{"formula": "dimerized Si(100)-(2×1), θ(H) = 1 ML, one H on every dimer atom", "case": "reaction Si-H* + MoO2Cl2 → Si-MoO2Cl* + HCl (ligand exchange on a hydrogen-ended surface), 1.18 nm² cell", "xc": "transition-state theory on RPBE//r²SCAN+rVV10", "remark": "not checked against measurements", "log10 of the reaction rate per free site in s⁻¹ from the gas at 1 Torr and 100 °C": -24.2, "log10 of the reaction rate per free site in s⁻¹ from the gas at 1 Torr and 200 °C": -18.9, "log10 of the reaction rate per free site in s⁻¹ from the gas at 1 Torr and 300 °C": -15.3, "log10 of the reaction rate per free site in s⁻¹ from the gas at 1 Torr and 400 °C": -12.8}
{"formula": "amorphous SiO2 surface with an F coverage of 4.1 nm⁻²", "case": "etch step (*O)2SiF2 + Cl(g) → (*O)SiClF2 + *O• (Cl• breaking the Si-O back bond, from the Si side; once the site has reacted with 1 HF), at a site where one Si atom starts bonded to F at 1.56, F at 1.57, O at 1.60, O at 1.60 Å, 1.45 nm² cell", "xc": "transition-state theory on ωB97M-V//r²SCAN+rVV10", "remark": "r2SCAN+rVV10 missed its lab check on barriers; one patch of a glass that a learned potential made; one site of one small amorphous model; semilocal DFT tends to lower or remove radicals' barriers; the surface is metastable, as it has a lower form; without the halogen atom's spin-orbit coupling", "log10 of the reaction rate per free site (s⁻¹) from the gas at 1 Torr and 25 °C": -16.9, "log10 of the reaction rate per free site (s⁻¹) from the gas at 1 Torr and 250 °C": -8.1, "log10 of the reaction rate per free site (s⁻¹) from the gas at 1 Torr and 600 °C": -3.3}
{"formula": "Si0.5Ge0.5(100)-(2×1), with one F on each dimer atom", "case": "etch step (*Ge)2(*SiF)GeF + HF(g) → (*Ge)2GeF2 + *SiHF (HF breaking the Ge-Si dimer bond), 1.22 nm² cell", "xc": "transition-state theory on r²SCAN+rVV10", "remark": "this method missed its lab check on barriers; one random arrangement of the alloy", "log10 of the reaction rate per free site (s⁻¹) from the gas at 1 Torr and 25 °C": -15.3, "log10 of the reaction rate per free site (s⁻¹) from the gas at 1 Torr and 250 °C": -7.4, "log10 of the reaction rate per free site (s⁻¹) from the gas at 1 Torr and 600 °C": -3.1, "common logarithm of the elementary-step rate constant in s⁻¹ at 25 °C, referenced to the adsorbed state": -12.4, "common logarithm of the elementary-step rate constant in s⁻¹ at 250 °C, referenced to the adsorbed state": -1.5, "common logarithm of the elementary-step rate constant in s⁻¹ at 600 °C, referenced to the adsorbed state": 4.3}